Q: What does r2SCAN+rVV10 give for BaTeSe3 (Pnma)?
A: The magnetization M is 0.00 μB/atom.

Task: estimate the r2SCAN result for a (111̄) slab of AuVO₄ (gold vanadium oxide) (C2/c).
Answer: E_vac − E_VBM 7.68 eV